Simulation summary

| formula | symmetry | method | ΔEf [eV atom⁻¹] | expt. |
|---|---|---|---|---|
| Zr₄Au₃Al₉ | R32, #155 | DFT (r2SCAN) | -0.60 | - |
| FePO4 | P6422 | r2SCAN+U | -2.16 | FePO4 (phase not stated): formation enthalpy = -299.6 kcal/mol (298 K) |
| CoBeB | Pnma, #62 | DFT (r2SCAN) | -0.24 | - |
| Zr₂Pd₂Sn | P4₂/mnm, #136 | DFT (r2SCAN) | -0.75 | - |
| CsCuO | P4/mmm | DFT (r2SCAN) | -0.94 | - |
| Ca3CdPb2 | P-3m1 | DFT (r2SCAN) | -0.60 | - |
| Nd₂Hf₂O₇ | Fd3̄m, #227 | DFT (r2SCAN) | -3.80 | - |
| BeSiN₂ | R3m, #160 | DFT (r2SCAN) | -1.23 | - |
| LaY2O3Br3 | Pmmn | DFT (r2SCAN) | -3.24 | - |
| Pb2Th3O8 | I4/mmm | DFT (r2SCAN) | -3.27 | - |
| La₂CeTe₂Br₅ | I4/mmm, #139 | r2SCAN+U | -2.01 | - |
| CsLuF₄ | Fmmm, #69 | DFT (r2SCAN) | -3.90 | - |